DFT results

When an O atom (bonded to 2 Ga and 1 Zn at 1.81 to 1.95 Å) in a-InGaZnO4 obtained at a quenching rate of 3 K ps⁻¹ (defect-free, quenched sample 4) is calculated with LAK on r2SCAN geometries (remark: such values missed their lab check; a learned potential made the glass), the nuclear quadrupole coupling constant C_Q of ¹⁷O is 4.62 MHz.